Calculated properties

ReOsO<sub>6</sub> (Fm-3m, #225) by r²SCAN → magnetic moment per atom 0.00 μB per atom